At the r2SCAN with HSE06 band edges level, a Fe substitutional on Zr in zirconium titanate in P2/c, monoclinic (remark: further charges may be stable) shows a (0/−) level relative to the valence band maximum of 1.47 eV, a (0/−) level's depth below the conduction band minimum of 3.28 eV, a (−/2−) level relative to the valence band maximum of 3.31 eV and a (−/2−) level's depth below the conduction band minimum of 1.43 eV.